MACE-MPA-0 (machine-learned potential) gives ordered Si₁.₅Sn₀.₂₅Ge₀.₂₅C in P1 (remark: doubtful: the cell and its end members may not have kept one structure) a ΔE_mix vs. P21 Si₃C₂Ge and P21 Si₃C₂Sn of 6.017 meV per atom.